When the 13 O atoms (those within 4 Å of the defect) at an O vacancy holding one H (charge -1; as H on metal; the missing O was bonded to 1 In and 2 Ga; nearest metals Ga at 2.0 Å, In at 2.1 Å, Ga at 2.2 Å, Ga at 2.6 Å and Ga at 3.4 Å) in amorphous indium gallium zinc oxide with an atomic ratio of In:Ga:Zn = 2:3:1 is calculated with r²SCAN (remark: not checked against measurements; a learned potential made the glass; it may ionize in a larger cell; metals trap two of the electrons, and in HSE06 such forms are almost never as stable as charge +1; without the cell's charged background, about 0.2 eV higher per unit of positive charge), the initial-state contribution to the mean oxygen 1s binding-energy shift from the same atoms in the absence of the defect is 0.01 eV. We ran harmonic transition-state theory on optB88-vdW//rev-vdW-DF2 on Ir–CO bond cleavage in adsorbed Ir(CO), giving Ir* + CO*, on Ir(211) (remark: the same calculation in rev-vdW-DF2 missed its lab check on barriers) and found that its log10 of the forward rate coefficient in s⁻¹ at 200 °C is 7.8, its log10 of the forward rate coefficient in s⁻¹ at 300 °C is 8.6, its log10 of the forward rate coefficient in s⁻¹ at 400 °C is 9.2 and its log10 of the backward rate constant in site⁻¹ s⁻¹ at 300 °C and unit coverages is 8.4. We ran CCSD(T)//ωB97X-D3(BJ) on the reaction AlHFCl(g) + e⁻ → AlHCl⁻(g) + F(g) (remark: not checked against measurements) and found that its thermochemical reaction threshold ΔE(0 K) is 5.16 eV. When the reaction Mo(NtBu)2(NMe2)2 → Mo(NtBu)2(NMe2)* + NMe2* (Mo(NtBu)2(NMe2)2 = bis(tert-butylimido)bis(dimethylamido)molybdenum) at a full inhibitor layer of ethanol (bound by EtOH → C2H5O* + ½ H2; 5.9 per nm²) on clean (110) surface of molybdenum (A = 1.54 nm², P = 10 Pa) is calculated with transition-state theory on rev-vdW-DF2//r2SCAN+rVV10 (remark: not checked against measurements; an unconfirmed saddle; its electronic state is in doubt; the inhibitors move aside, over an unknown barrier; with estimated vibrations), the log10 of the surface reaction rate constant relative to the adsorbed state, k in s⁻¹, T = 250 °C is -21.8. We ran HSE on Cr on N's site in free-standing monolayer h-BN (remark: such values missed their lab check) and found that its charge-state transition level (+/2+) referenced to the VBM is -0.73 eV, its Fermi-level position of the +2/+1 charge-state transition, with the vacuum level as zero is -7.29 eV, its charge-state transition level (0/+) referenced to the VBM is 1.71 eV, its Fermi-level position of the +1/0 charge-state transition, with the vacuum level as zero is -4.85 eV, its charge-state transition level (−/0) referenced to the VBM is 4.72 eV and its Fermi-level position of the 0/-1 charge-state transition, with the vacuum level as zero is -1.85 eV. We ran B2GP-PLYP-D3(BJ)//ωB97X-D3(BJ) on the gas-phase ion-pair formation e⁻ + CF3Br → CF3⁺ + Br⁻ + e⁻ (remark: not checked against measurements) and found that its thermochemical reaction threshold ΔE(0 K) is 8.69 eV. When diffusion of interstitial O in V in Im$\bar{3}$m is calculated with r2SCAN+rVV10 + harmonic transition-state theory on rescaled r2SCAN geometries and vibrations (remark: the same calculation in r2SCAN missed its lab check on diffusivities; run without spin, though r2SCAN would give the crystal moments), the base-10 logarithm of the diffusivity D (m²/s) at 100 °C is -24.7, the base-10 logarithm of the diffusivity D (m²/s) at 400 °C is -16.7, the base-10 logarithm of the diffusivity D (m²/s) at 800 °C is -13.0, the activation energy for diffusion from the Arrhenius slope at 400 °C is 1.33 eV and the log₁₀[D₀/(m² s⁻¹)] at 400 °C is -6.7. We ran HSE06 on r2SCAN geometries on an O atom (bonded to 1 In, 1 Ga and 2 Zn; 2.91 Å from the defect) at an O vacancy holding one H (charge +1; as H on metal; the missing O was bonded to 3 In and 1 Ga; nearest metals Ga at 1.7 Å, In at 2.3 Å, In at 2.6 Å, In at 2.7 Å and In at 3.3 Å) in amorphous indium gallium zinc oxide with an atomic ratio of In:Ga:Zn = 3:1:1 (remark: such values missed their lab check; a learned potential made the glass; the sign means little, as η is near 1) and found that its ¹⁷O quadrupole coupling C_Q (eQV_zz/h) is -2.06 MHz. We ran scalar-relativistic Hartree-Fock on the isolated neutral Al–Ar diatomic system (pair energy minus the sum of the isolated-atom energies, lowest state found) (remark: not checked against measurements) and found that its interaction energy ΔE$_{int}$ at 0.125 Å is 11721.1 eV, its interaction energy ΔE$_{int}$ at 0.15 Å is 8570.4 eV, its interaction energy ΔE$_{int}$ at 0.2 Å is 4965.5 eV, its interaction energy ΔE$_{int}$ at 0.25 Å is 3124.1 eV, its interaction energy ΔE$_{int}$ at 0.3 Å is 2116.0 eV and its interaction energy ΔE$_{int}$ at 0.35 Å is 1526.9 eV. When the gas-phase ion-pair formation e⁻ + BMe2(NHtBu) → BMe(NHtBu)⁺ + CH3⁻ + e⁻ is calculated with ωB97M-V//ωB97X-D3(BJ) (remark: not checked against measurements), the thermochemical reaction threshold ΔE(0 K) is 9.73 eV. When Hf(NH)Cl(ads) → Hf(NH)(ads) + Cl(ads) on HfN(100) with mixed Hf/N termination is calculated with RPBE//rev-vdW-DF2 (remark: the program warned about an electronic state), the activation barrier relative to the adsorbed reactant is 0.99 eV. When the aluminum vacancy on the aluminum/gold-terminated (10$\bar{1}$) face of AuAl in the P21/m structure (most stable ideal bulk termination, β = 92° cell setting) is calculated with RPBE (remark: the same calculation in r2SCAN missed its lab check on pure metals' adatoms; a lower path may exist; a lower form of the defect may exist; may depend on the cell's size; this ideal face wouldn't be stable in equilibrium), the barrier height for migration along the [010] direction is 0.33 eV, the E$_{f}$ + E$_{m}$, diffusion ∥ [010], stoichiometric, 300 °C is 0.91 eV, the migration energy E$_{m}$ for motion across [010] is 0.96 eV and the activation energy Q for diffusion transverse to [010], formation plus migration, at exact stoichiometry and 300 °C is 1.54 eV. When polar orthorhombic (Pca21) ZrO2 with Y on 6.25% of the cation sites and compensating vacancies on 1.56% of the O sites, with the dopants filling adjacent cation planes in turn, normal to the polar phase's c axis (stress-free, Zr30Y2O63 cell) is calculated with r²SCAN (remark: not checked against measurements), the B$_{VRH}$ is 204 GPa and the Hill-averaged shear modulus is 94 GPa. We ran PBEsol + Boltzmann transport with a constant relaxation time on Sn$_{2}$Ni$_{4}$Sr in I4/mcm (r2SCAN lattice parameters and atomic positions) (remark: the same calculation in r2SCAN missed its lab check on Hall coefficients for a constant mean free path) and found that its normal Hall coefficient at 295 K (low field along a, negative for n-type conduction) is -1.22 ×10⁻¹⁰ m³/C, its weak-field ordinary Hall constant at 295 K for a c-axis field (positive if hole-like) is -2.29 ×10⁻¹⁰ m³/C and its direction-averaged ordinary low-field Hall coefficient R$_{H}$ at 295 K (negative for electrons) is -1.58 ×10⁻¹⁰ m³/C. When the gas-phase dissociative electron attachment e⁻ + SnF4 → SnF3 + F⁻ is calculated with r2SCAN-D4//ωB97X-D3(BJ) (remark: not checked against measurements), the thermochemical reaction threshold ΔE(0 K) is 1.17 eV. We ran ωB97M-V/SMD//B3LYP-D4 on aqueous-phase scission of the silicon–germanium bond in SiH(GeH$_{3}$)(OH)-GeH$_{3}$ (a molecular model for SiGe) by the HF$_{2}$⁻ ion (associative attack at 1 molar etchant, with 3 more water molecules included explicitly) (remark: this method missed its lab check; the change with temperature is unreliable; a lower path may exist; ωB97M-V's barriers for Ge and SiGe are far above those from measured etch rates) and found that its ΔG‡ at 80 °C (maximum rise in G from the reactants or any prior minimum) is 57.7 kJ/mol and its log10 of the Eyring rate constant per bond (s⁻¹) at 80 °C and 1 M etchant is 4.3. We ran r2SCAN+rVV10 on the etch step *AuF + *F → AuF2(g) (the Au is an adatom, and takes F from the terrace) on Au(111) with 7.7×10¹⁴ F/cm² on its terrace (periodic surface cell, 1.16 nm² in area) (remark: the initial surface has a lower form) and found that its zero-point correction to the activation barrier is -0.01 eV. When WCl5 adsorbed on a full inhibitor layer of butanethiol (bound by BuSH → C4H9S* + ½ H2; 5.6 per nm²), less one molecule per cell, on clean (100) surface of TiN (1.78 nm² of surface per supercell) is calculated with transition-state theory on r2SCAN+rVV10 (remark: not checked against measurements; its electronic state is in doubt; the reference layer relaxed to a lower form; with estimated vibrations), the Arrhenius parameter E$_{a}$ of molecular desorption at 400 °C is 0.63 eV, the log10 of the pre-exponential factor for molecular desorption in s⁻¹ at 400 °C is 17.0, the log10 of the rate coefficient for molecular desorption in s⁻¹ at 250 °C is 10.9, the log10 of the rate coefficient for molecular desorption in s⁻¹ at 400 °C is 12.3 and the log10 of the rate coefficient for molecular desorption in s⁻¹ at 550 °C is 13.1. When Si-Si scission by HF(aq) (Si model cluster: Si(OH)$_{3}$-SiH$_{2}$OH) (associative attack at 1 molar etchant, with 3 more water molecules included explicitly) is calculated with ωB97M-V/C-PCM//B3LYP-D4 (remark: this method missed its lab check), the free energy of the pre-reaction complex with respect to the isolated reactants at 25 °C is 15.0 kJ/mol, the activation free energy ΔG‡ from the isolated reactants to TS1 at 25 °C (H transfer with formation of the Si-F bond) is 56.6 kJ/mol, the G(first intermediate, adduct) − G(separated reactants) at 25 °C is 35.2 kJ/mol, the Gibbs energy change from the separated reactants to transition state 2 (Si–Si bond scission) at 25 °C is 84.9 kJ/mol, the G$_{rel}$ of intermediate 2 after bond scission and attachment of a new group to the center (25 °C, reference: separated reactants) is 42.4 kJ/mol and the ΔG‡ of TS3 (step with 2 H transfers) with respect to the separated reactants at 25 °C is 56.5 kJ/mol. When the Na interstitial ($\mathrm{Na_{i}}$) in tetragonal TiBaO$_{3}$ in P4mm is calculated with DD-RSH-CAM (remark: the perfect host is probably unstable at 0 K; a lower state may be missing; this method missed its lab check on levels), the PL band width W(300 K) for hole capture by the 0 state is 0.77 eV. When vacancy-mediated Li diffusion in W in Im$\bar{3}$m (W-site substitutional–vacancy pair, vacancy also on the W site) is calculated with PBEsol on r2SCAN geometries (remark: the same calculation in r2SCAN missed its lab check on differences between solutes), the Q with thermal equilibrium vacancies is 5.19 eV and the Q at fixed vacancy concentration is 1.77 eV. When the gas-phase dissociation BiPh2⁻ → BiPh + Ph⁻ is calculated with ωB97M-V//ωB97X-D3(BJ) (remark: not checked against measurements), the energy change on dissociation at 0 K is 2.62 eV. When the isolated neutral Br–Ta diatomic system (pair energy minus the sum of the isolated-atom energies, lowest state found) is calculated with scalar-relativistic MP2 (remark: not checked against measurements), the interaction energy ΔE$_{int}$ at 0.6 Å is 1579.8 eV, the interaction energy ΔE$_{int}$ at 0.7 Å is 876.8 eV, the interaction energy ΔE$_{int}$ at 0.8 Å is 519.8 eV, the interaction energy ΔE$_{int}$ at 0.9 Å is 321.1 eV and the interaction energy ΔE$_{int}$ at 1 Å is 202.5 eV. We ran transition-state theory with Eckart tunneling on PBE0-D3(BJ)//ωB97X-D3(BJ) on the gas-phase activation of SiH$_{2}$Cl$_{2}$ by Rh(acac)(CO) to give the oxidative-addition product Rh(SiH$_{2}$Cl)(acac)Cl(CO) (acac: acetylacetonate) (remark: the same calculation in ωB97M-V missed its lab check on rates; in ωB97M-V at 300 °C it's limited by collisions, so only an upper bound; overstated, as the saddle lies below the reactants; may be far slower at low pressure) and found that its common logarithm of the high-pressure limiting rate coefficient in cm³ molecule⁻¹ s⁻¹ at 100 °C is -9.6, its common logarithm of the high-pressure limiting rate coefficient in cm³ molecule⁻¹ s⁻¹ at 200 °C is -9.5, its common logarithm of the high-pressure limiting rate coefficient in cm³ molecule⁻¹ s⁻¹ at 300 °C is -9.5 and its common logarithm of the high-pressure limiting rate coefficient in cm³ molecule⁻¹ s⁻¹ at 400 °C is -9.5.